According to DFT-HSE06, an oxygen monovacancy complexed with a fluorine-on-oxygen substitution in wurtzite BeO (space group P6₃mc) (in its lowest form at each charge) (remark: not checked against measurements) has a P_min (q = 0), lowest principal value of the elastic dipole tensor Pij (P > 0 for expansion) of -2.9 eV, a median of the three elastic dipole tensor eigenvalues for the defect with charge 0 (positive when the crystal tends to expand) of 0.0 eV and a maximum eigenvalue of the elastic dipole tensor Pij for q = 0 (positive = expansive) of 10.3 eV. According to DFT-r2SCAN, an indium monovacancy complexed with a molybdenum-on-indium substitution in c-In₂O₃ (in its lowest form at each charge) (remark: not checked against measurements) has a P_min (q = 0), lowest principal value of the elastic dipole tensor Pij (P > 0 for expansion) of -3.6 eV, a median of the three elastic dipole tensor eigenvalues for the defect with charge 0 (positive when the crystal tends to expand) of -0.5 eV and a maximum eigenvalue of the elastic dipole tensor Pij for q = 0 (positive = expansive) of 1.6 eV. According to DD-r2SCAN, an aluminum monovacancy complexed with a chlorine-on-oxygen substitution in α-Al₂O₃ (space group R-3c) (in its lowest form at each charge) (remark: not checked against measurements) has a minimum principal component of the elastic dipole tensor, charge state -2, Fermi level at the valence band maximum (positive for expansion) of 9.5 eV, an elastic dipole P_mid (intermediate eigenvalue, positive for outward expansion of the crystal), charge -2, EF = VBM of 18.5 eV and a maximum principal elastic dipole, charge -2, EF − E_VBM = 0 (positive for expansion) of 30.4 eV. At the DFT-r2SCAN level, a beryllium-on-silicon substitution complexed with an aluminum-on-silicon substitution in 4H-SiC (in its lowest form at each charge) (remark: the pair may not be bound; not checked against measurements) shows a minimum principal component of the elastic dipole tensor, charge state -2, Fermi level at the valence band maximum (positive for expansion) of 0.7 eV, an elastic dipole P_mid (intermediate eigenvalue, positive for outward expansion of the crystal), charge -2, EF = VBM of 3.8 eV and a maximum principal elastic dipole, charge -2, EF − E_VBM = 0 (positive for expansion) of 10.2 eV. According to DFT-r2SCAN, a native silicon interstitial complexed with a substitutional bismuth dopant in c-Si (in its lowest form at each charge) has a minimum principal component of the elastic dipole tensor, charge state -1, Fermi level at the valence band maximum (positive for expansion) of 6.5 eV, an elastic dipole P_mid (intermediate eigenvalue, positive for outward expansion of the crystal), charge -1, EF = VBM of 7.0 eV and a maximum principal elastic dipole, charge -1, EF − E_VBM = 0 (positive for expansion) of 31.8 eV. According to DFT-PBEsol, interstitial Ta in monoclinic ZrO2 (space group P21/c) (in the lowest form on its migration path) (remark: a rival form or path lies close; the supercell may bias an open shell's anisotropy; not checked against measurements) has a minimum principal component of the elastic dipole tensor, charge state +2, Fermi level at the valence band maximum (positive for expansion) of 9.0 eV, an elastic dipole P_mid (intermediate eigenvalue, positive for outward expansion of the crystal), charge +2, EF = VBM of 19.6 eV and a maximum principal elastic dipole, charge +2, EF − E_VBM = 0 (positive for expansion) of 22.6 eV. At the DFT-HSE06 level, Ti on Al's site next to Y on Al's site in wurtzite AlN (space group P63mc) (in its lowest form at each charge) (remark: not checked against measurements) shows a minimum principal component of the elastic dipole tensor, charge state +1, Fermi level at the valence band maximum (positive for expansion) of 19.1 eV, an elastic dipole P_mid (intermediate eigenvalue, positive for outward expansion of the crystal), charge +1, EF = VBM of 19.3 eV and a maximum principal elastic dipole, charge +1, EF − E_VBM = 0 (positive for expansion) of 20.7 eV. At the DFT-HSE06 level, a bismuth-on-tin substitution in cassiterite (SnO₂) (in its lowest form at each charge) (remark: the supercell may bias an open shell's anisotropy; not checked against measurements) shows a P_min (q = 0), lowest principal value of the elastic dipole tensor Pij (P > 0 for expansion) of 9.8 eV, a median of the three elastic dipole tensor eigenvalues for the defect with charge 0 (positive when the crystal tends to expand) of 11.8 eV and a maximum eigenvalue of the elastic dipole tensor Pij for q = 0 (positive = expansive) of 15.2 eV. According to DD-r2SCAN, a copper-on-gallium substitution complexed with an arsenic-on-gallium antisite in zinc-blende GaAs (in its lowest form at each charge) has a minimum principal component of the elastic dipole tensor, charge state +1, Fermi level at the valence band maximum (positive for expansion) of -4.6 eV, an elastic dipole P_mid (intermediate eigenvalue, positive for outward expansion of the crystal), charge +1, EF = VBM of 1.3 eV and a maximum principal elastic dipole, charge +1, EF − E_VBM = 0 (positive for expansion) of 2.0 eV. According to DFT-r2SCAN, interstitial lithium complexed with a zirconium-on-silicon substitution in alpha-quartz SiO₂ (in its lowest form at each charge) (remark: the supercell may bias an open shell's anisotropy; not checked against measurements) has a P_min (q = 0), lowest principal value of the elastic dipole tensor Pij (P > 0 for expansion) of 3.0 eV, a median of the three elastic dipole tensor eigenvalues for the defect with charge 0 (positive when the crystal tends to expand) of 6.9 eV and a maximum eigenvalue of the elastic dipole tensor Pij for q = 0 (positive = expansive) of 19.0 eV. According to DFT-r2SCAN, a boron monovacancy complexed with a beryllium-on-boron substitution in BN (space group F-43m) (in its lowest form at each charge) (remark: the spin is unsure; not checked against measurements) has a P_min (q = 0), lowest principal value of the elastic dipole tensor Pij (P > 0 for expansion) of 5.1 eV, a median of the three elastic dipole tensor eigenvalues for the defect with charge 0 (positive when the crystal tends to expand) of 13.4 eV and a maximum eigenvalue of the elastic dipole tensor Pij for q = 0 (positive = expansive) of 13.7 eV. At the DD-r2SCAN level, Sc on Ga's site next to a vacancy of Ga in wurtzite GaN (space group P63mc) (in its lowest form at each charge) (remark: not checked against measurements) shows a minimum principal component of the elastic dipole tensor, charge state -2, Fermi level at the valence band maximum (positive for expansion) of 8.3 eV, an elastic dipole P_mid (intermediate eigenvalue, positive for outward expansion of the crystal), charge -2, EF = VBM of 11.9 eV and a maximum principal elastic dipole, charge -2, EF − E_VBM = 0 (positive for expansion) of 13.7 eV. According to DD-r2SCAN, Cr on Ga's site in zinc-blende GaP (space group F-43m) (in its lowest form at each charge) (remark: not checked against measurements) has a minimum principal component of the elastic dipole tensor, charge state -1, Fermi level at the valence band maximum (positive for expansion) of -1.9 eV, an elastic dipole P_mid (intermediate eigenvalue, positive for outward expansion of the crystal), charge -1, EF = VBM of 3.3 eV and a maximum principal elastic dipole, charge -1, EF − E_VBM = 0 (positive for expansion) of 3.3 eV. At the DFT-HSE06 level, interstitial cobalt in HfSiO₄ (space group I4₁/amd) (in the lowest form on its migration path) (remark: a rival form or path lies close; the supercell may bias an open shell's anisotropy; not checked against measurements) shows a P_min (q = 0), lowest principal value of the elastic dipole tensor Pij (P > 0 for expansion) of 5.3 eV, a median of the three elastic dipole tensor eigenvalues for the defect with charge 0 (positive when the crystal tends to expand) of 8.8 eV and a maximum eigenvalue of the elastic dipole tensor Pij for q = 0 (positive = expansive) of 15.8 eV. At the DFT-r2SCAN level, interstitial nickel in monoclinic HfO₂ (in its lowest form at each charge) (remark: not checked against measurements) shows a minimum principal component of the elastic dipole tensor, charge state +2, Fermi level at the valence band maximum (positive for expansion) of 2.5 eV, an elastic dipole P_mid (intermediate eigenvalue, positive for outward expansion of the crystal), charge +2, EF = VBM of 9.0 eV and a maximum principal elastic dipole, charge +2, EF − E_VBM = 0 (positive for expansion) of 10.6 eV. At the DFT-HSE06 level, La on Zr's site next to Y on Zr's site in HfZrO4 (space group Pc) (an ordered alloy, in its lowest form at each charge) (remark: the pair may not be bound; not checked against measurements) shows a minimum principal component of the elastic dipole tensor, charge state -2, Fermi level at the valence band maximum (positive for expansion) of 20.1 eV, an elastic dipole P_mid (intermediate eigenvalue, positive for outward expansion of the crystal), charge -2, EF = VBM of 32.5 eV and a maximum principal elastic dipole, charge -2, EF − E_VBM = 0 (positive for expansion) of 35.6 eV.